First-principles data

crystal & space group & system & method & remark & result \\
\hline
amorphous Al2O3 with 7.2 OH per nm² & - & reaction O-H* + MoCl5 → O-MoCl4* + HCl at a full inhibitor layer of trichloro(propyl)silane (bound by Si(nPr)Cl3 + H* → SiC3H7Cl2* + HCl; 2.7 per nm²), 1.11 nm² cell & optB88-vdW//r²SCAN+rVV10 & not checked against measurements; one patch of a glass that a learned potential made; the slab has a lower form & ETS − E(separated reactants) 0.41 eV; activation energy Ea referenced to the adsorbed state 1.48 eV; inhibitor-induced shift in transition-state energy (inhibited minus uninhibited surface, each at its best site) 1.64 eV; energy change of reaction from isolated reactants to adsorbed products -0.17 eV; reaction energy between isolated reactants and isolated products -0.38 eV \\
second transition state in the aqueous oxidation of the Si-Si bond of Si(SiH3)(OH)2-SiH3 (a cluster model of silicon) by H2O2 with HF & - & 3 further explicit waters, etchant at 1 mol/L, its parts already together, multistep oxidation; at this point: Si-O forms, Si-Si breaks, O-O breaks and 2 H transfers & B3LYP-D4/C-PCM & - & Si(central)–Si(leaving) bond length 2.453 Å; absolute value of the imaginary frequency 414 1/cm \\
antipolar Hf₀.₅Zr₀.₅O₂ (orthorhombic, Pbca, No. 61) with site occupancies of 6.25% Y (cation) and 3.12% F (anion) & - & σ = 0, single SQS configuration, Hf₁₅Zr₁₅Y₂O₆₂F₂ & HSE06 on r²SCAN+rVV10 geometries & not checked against measurements & energy above the polar orthorhombic phase (Pca2_1) -8.1 meV per formula unit \\
MoOCl₄_ad on the Si-terminated (112) facet of tetragonal MoSi₂ in the presence of 16.9 preadsorbed silicon atoms per nm² & - & 1.24 nm² surface supercell & RPBE//rev-vdW-DF2 & the same calculation in rev-vdW-DF2 missed its lab check on clean surfaces; the surface itself rearranges; the layer rearranges into a lower form than its reference; the layer has a lower arrangement that the search missed & E_ads (negative if bound) -1.14 eV \\
an O vacancy near the interface of amorphous Al2O3 on amorphous InGaZn4O7 & - & 0.2 Å into the amorphous Al2O3 from interface 1, at a site bonded to 1 Al + 1 Ga + 2 Zn & HSE & one site in one model; shallow levels aren't counted; a nearby site is lower; a lower state of another sort isn't counted; a lower structure may be missing & most stable charge state over the full EF range of the a-InGaZn₄O₇ bandgap 2 e \\
α-ThSi2-type lanthanum disilicide & - & after r2SCAN structural relaxation & LAK & - & resistivity–mean free path product for transport along a, constant-λ approximation 14.1 ×10⁻¹⁶ Ω m²; ρλ along the c axis at constant λ 15.9 ×10⁻¹⁶ Ω m²; resistivity scaling figure of merit ρλ (constant-λ approximation, from orientation-averaged σ) 14.7 ×10⁻¹⁶ Ω m² \\
polar orthorhombic (Pca21) ZrO2 with Ce on 6.25% of the cation sites & - & (111) film at -1% biaxial strain, one quasi-random Zr30Ce2O64 cell & r²SCAN & not checked against measurements & cell parameter a 5.277 Å; cell parameter b 5.085 Å; c-axis lattice parameter 5.114 Å \\
the reaction CH2CHC* → CHCHC* + H* on Si-terminated NiSi2(111) & - & - & rev-vdW-DF2 & not checked against measurements & reaction energy at infinite separation of the adsorbed species 0.14 eV \\
amorphous In-Ga-Zn oxide (In:Ga:Zn = 4:1:1) & - & hydroxyl's O at interstitial H (charge +1) & r²SCAN with half a core hole & such values missed their lab check; a learned potential made the glass; some sites aren't minima in HSE06; some sites include a lasting rearrangement of the glass & O K-edge XAS onset energy averaged over 16 sites (at a cross section of 0.25 Mb, broadened by 1 eV, aligned to the experimental ZnO peak) 533.23 eV; onset energy E_onset of the O K absorption edge at 0.25 Mb (smallest of 16 site values, 1 eV broadening, calibrated against the measured ZnO peak) 532.54 eV; max E_onset of the O K edge (16 sites, σ_abs = 0.25 Mb, broadening 1 eV, aligned to exp. ZnO peak) 534.26 eV; standard deviation (1σ) of the O K-edge absorption onset over 16 sites 0.41 eV; site-averaged O K-edge XANES onset energy (3 sites with 2 In nearest neighbors, 0.25 Mb cross-section criterion, 1 eV broadening, energy scale aligned with the measured ZnO peak) 532.92 eV; average O K-edge XAS onset for the 5 atoms with 2 In and 1 Zn nearest neighbors (σ_abs = 0.25 Mb, 1 eV broadening, calibrated against the measured peak of ZnO) 533.13 eV \\
one Zn atom on free-standing monolayer 1H-MoS2 with a 21.8° tilt boundary of pentagons and heptagons, with Mo-Mo bonds & - & - & HSE06+rVV10 on r²SCAN+rVV10 geometries & the same calculation in r2SCAN+rVV10 missed its lab check & E_ads at the most favorable site, referenced to the isolated atom, positive for binding 1.85 eV; penetration transition-state energy vs. free atom -0.94 eV; energy at the most stable site relative to an adatom on the pristine sheet -1.64 eV; ΔETS for passing through the sheet (ref. adatom on pristine sheet) -0.73 eV \\
clean Si(001)-(2×1) & - & reaction SiH4(g) → SiH3* + H* (dissociative adsorption; SiH3 goes to the Ge atom and H to the Si atom) at neighbouring atoms of two dimers in one row (bare Si and bare Ge), surface cell area 2.36 nm² & r²SCAN+rVV10 & not checked against measurements & adsorption energy before reaction, E(adsorbed) − E(separated) -0.42 eV \\
amorphous InGaZnO4 (cooled at 3 K/ps) & - & O atom (bonded to 2 Ga and 1 Zn; 2.18 Å from the defect) at interstitial H (charge +1; as a hydroxyl; nearest metals Zn at 2.4 Å, In at 2.7 Å, Zn at 2.9 Å, Ga at 3.0 Å and Zn at 3.0 Å) & r²SCAN & not checked against measurements; a learned potential made the glass; includes a lasting rearrangement of the glass; without the cell's charged background, about 0.2 eV higher per unit of positive charge; with the core hole its sign may differ & ΔEB(O 1s, initial state) with respect to the pristine-film O average 0.21 eV; change in the atom's initial-state O 1s binding energy on introducing the defect -0.18 eV \\
monoclinic hafnium(IV) oxide & P2₁/c & N-Si pair (NO–SiHf), charge +2, spin 1/2, on the O site with 3 Hf at a mean 2.08 Å, about C1 symmetry, nucleus: Hf with 6 O at 2.04 to 2.24 Å and 1 N at 2.22 Å, 2.22 Å from the atom with the most spin & DD-PBE0 on HSE06 geometries & the isotropic part lacks core polarization & A_iso(¹⁷⁷Hf) -10.3 MHz; ¹⁷⁷Hf anisotropic hyperfine parameter b (A∥ = a + 2b) -0.60 MHz \\
dissociation of adsorbed CH₃N into adsorbed CH₂N and H on the Co/Si-terminated CoSi(100) surface & - & - & harmonic transition-state theory on RPBE//rev-vdW-DF2 & - & log10 of the forward rate constant in s⁻¹ at 200 °C 5.5; log10 of the forward rate constant in s⁻¹ at 300 °C 6.7; log10 of the forward rate constant in s⁻¹ at 400 °C 7.6; 300 °C reverse rate constant per site at unit coverages, log10(k/s⁻¹) 10.3 \\
amorphous phase of In-Ga-Zn-O with 3:1:2 cation stoichiometry & - & O atom (bonded to 3 In and 1 Zn; 3.76 Å from the defect) at interstitial H (charge -1; as H on metal; nearest metals Zn at 1.6 Å, Zn at 1.7 Å, Ga at 3.1 Å, In at 3.3 Å and In at 3.3 Å) & LAK on r²SCAN geometries & such values missed their lab check; a learned potential made the glass; usually not the lowest form at this charge & ¹⁷O quadrupole coupling constant (C_Q) 1.35 MHz \\
one N atom replacing one O atom in amorphous In-Ga-Zn oxide (In:Ga:Zn atomic ratio 1:3:2) & - & 3-fold O site, pre-defect distances 1.84/1.85 Å to Ga and 1.99 Å to Zn & r²SCAN & a learned potential made the glass; not checked against measurements, and a related check on crystals missed; one site in one model & (−/+) transition level above the valence band 0.76 eV \\